Q: What does HSE06 on r²SCAN geometries give for an O atom (bonded to 3 Ga; 3.14 Å from the defect) at interstitial H (charge -1; as a hydroxyl; nearest metals Ga at 2.2 Å, Ga at 2.3 Å, Ga at 2.3 Å, Ga at 2.6 Å and Ga at 2.7 Å) in amorphous InGaO_x (In/Ga = 1/5) (remark: such values missed their lab check; a learned potential made the glass; metals trap two of the electrons, and in HSE06 such forms are almost never as stable as charge +1; includes a lasting rearrangement of the glass)?
A: The ¹⁷O NMR quadrupolar coupling parameter C_Q is 5.79 MHz.

Q: What does LAK on r²SCAN geometries give for an O atom (bonded to 3 Ga; 3.00 Å from the defect) at interstitial H (charge +1; as a hydroxyl; nearest metals Ga at 2.4 Å, Ga at 2.4 Å, Ga at 2.8 Å, Ga at 3.0 Å and Ga at 3.1 Å) in amorphous GaZnO_x (Ga/Zn = 5/1) (remark: such values missed their lab check; a learned potential made the glass)?
A: The ¹⁷O NMR quadrupolar coupling parameter C_Q is 3.73 MHz.